r²SCAN run on AgMgVO4 [I-4] finished: volume = 15.4 Å³/atom
r²SCAN run on ThRhSiH [P4/nmm] finished: states at Fermi level with spin-orbit coupling = 0.36 per eV per atom
r²SCAN run on SnAlPt4Sc2 [Amm2, orthorhombic] finished: nearest neighbours (Pt–Al) = 2.58 Å, nearest neighbours (Pt–Sn) = 2.65 Å, nearest neighbours (Sc–Pt) = 2.83 Å
r²SCAN run on In2Zn2YLa [P-3m1, trigonal] finished: interband ε2 (0.5 eV) = 44, interband ε2 (0.75 eV) = 20, interband ε2 (1 eV) = 26, interband ε2 (1.25 eV) = 29, interband ε2 (1.5 eV) = 21, interband ε2 (2 eV) = 17